Computed values

Q: What does r2SCAN give for Ti3Co2 (P4/mmm)?
A: The optical dielectric constant (real part, 633 nm) is 8.8 and the ε″(633 nm) is 19.

Task: estimate the r2SCAN result for the Ir-Pt-Ag compound IrPt<sub>2</sub>Ag (#166).
Answer: optical dielectric constant (real part, 633 nm) -16 and ε″(633 nm) 22

Q: What does r2SCAN give for the V-Rh-Ir compound V<sub>2</sub>RhIr<sub>3</sub> (#65)?
A: The optical dielectric constant (real part, 633 nm) is 1.7 and the ε″(633 nm) is 50.

Q: What does r2SCAN give for SrPtF<sub>5</sub> (strontium platinum fluoride) (#15)?
A: The optical dielectric constant (real part, 633 nm) is 0.73 and the ε″(633 nm) is 0.15.